{"compound": "a-Ga-Zn-O (cation ratio Ga:Zn = 5:1)", "system": "Ga atom (with a share of the trapped electrons; neighbours O at 1.83, 1.87 and 1.89 Å; nearest metal Ga at 2.32 Å; 4.73 Å from the defect) at an O vacancy holding one H (charge -1; as H on metal; the missing O was bonded to 3 Ga; nearest metals Ga at 1.8 Å, Ga at 1.8 Å, Ga at 2.5 Å, Ga at 3.4 Å and Ga at 3.7 Å)", "method": "r²SCAN", "remark": "such values missed their lab check; a learned potential made the glass; metals trap two of the electrons", "gallium-71 quadrupolar coupling C_Q [MHz]": -24.1, "electric field gradient asymmetry parameter": 0.11}